First-principles data

Within r2SCAN+rVV10, monoclinic PaPm2Rb2S6 (C2/m) is found to have an a-axis hole effective mass of 18 m₀ and a hole effective mass along b of 26 m₀.
Within DFT (r2SCAN), K2BiHgO4 (C2) is found to have a valence-band hole effective mass at an angle of 8° to the reciprocal axis c* of 1.7 m₀, a m_h* (8° from a) of 10 m₀ and a hole effective mass along b of 11 m₀.
tetragonal ordered CsSrSb0.5P0.5 (P4mm) was studied in r2SCAN+rVV10, where its effective mass of holes in the a–b plane equals 1.9 m₀ and its hole eff. mass (c direction) equals 1.1 m₀.
monoclinic CaMnP2O8 (C2/m) was studied in r2SCAN+U, where its hole effective mass along b equals 1.5 m₀, its m_h* (36° from c) equals 2.1 m₀ and its effective mass of holes at 36° to the bc-plane normal equals 19 m₀.
Mg14MnFeO16 (P4/mmm) was studied in r2SCAN+U, where its effective mass of holes in the a–b plane equals 7.9 m₀ and its hole eff. mass (c direction) equals 1.4 m₀.
monoclinic iron tetrapolyvanadate (P2_1/c) was studied in r2SCAN+U, where its hole effective mass along b equals 3.7 m₀, its m_h* (4° from a) equals 6.1 m₀ and its valence-band hole effective mass at an angle of 4° to the reciprocal axis c* equals 45 m₀.
Within r2SCAN+rVV10, C14H12O10Pb2S2 (P21/c) is found to have a valence-band hole effective mass at an angle of 14° to the reciprocal axis c* of 1.5 m₀, a m_h* (14° from a) of 5.1 m₀ and a hole effective mass along b of 45 m₀.
Within DFT (r2SCAN), monoclinic Sr(BrO3)2·H2O (C2/c) is found to have a m_h* (7° from a) of 4.1 m₀, a valence-band hole effective mass at an angle of 7° to the reciprocal axis c* of 14 m₀ and a hole effective mass along b of 19 m₀.
Within r2SCAN+rVV10, monoclinic ZnK2SbH (P2_1/m) is found to have a hole effective mass along b of 0.38 m₀ and a hole eff. mass (c direction) of 2.4 m₀.
Within DFT (r2SCAN), orthorhombic In2BaO4 (Pnma) is found to have a hole eff. mass (c direction) of 2.9 m₀, a hole effective mass along b of 4.6 m₀ and an a-axis hole effective mass of 7.8 m₀.
Within r2SCAN+U, orthorhombic VMgBO4 (Cmcm) is found to have a hole effective mass along b of 6.2 m₀, a hole eff. mass (c direction) of 9.7 m₀ and an a-axis hole effective mass of 11 m₀.
Within DFT (r2SCAN), monoclinic Ga2CuCaBa2F14 (C2/c) is found to have a hole effective mass along b of 17 m₀.